DFT results

Formula, Symmetry, System, Method, Remark, Result
(100) Sn2Mg4Ca surface, No. 136, "outermost layer Ca, subsurface Mg and, on the other side, outermost layer Mg, subsurface Mg and Sn", DFT-r2SCAN, -, average surface energy 0.81 J/m^2; mean tensile surface stress averaged over in-plane directions 0.0 N/m
alpha-ZnP2O6, C2/c, Dy on Zn's site, r2SCAN with HSE06 band edges, 4f levels left out, E(+1/−1) - E_VBM 5.22 eV; E_CBM - E(+1/−1) 1.86 eV
(100) ordered BaZr0.5Ti0.5O3 surface, No. 225, "outermost layer Ba2O2, subsurface ZrTiO4, from the bulk band edges", DFT-r2SCAN, -, E_vac − E_VBM 3.51 eV
Si, -, (Pt_Si + Si_i) complex, DFT-r2SCAN, Pt_Si–Si_i(+1) has rearranged away from the named sites; Pt_Si–Si_i(0) has rearranged away from the named sites, E(+1/0) - E_VBM -0.07 eV